Task: estimate the rev-vdW-DF2 result for the dissociation of adsorbed CH3N(CH2)CH2 into adsorbed CH3N(CH)CH2 and H on Pt(111) (remark: not checked against measurements).
Answer: ΔE_rxn (species adsorbed separately) -0.06 eV